## Zr3Ir2Cu (space group Cmmm)
PBEsol results
volume: 17.2 Å3/atom

## MnFe2Al4 (space group R-3m)
PET-OMat-S (machine-learned potential) results
remark: not the ground state
bulk elastic modulus: 124 GPa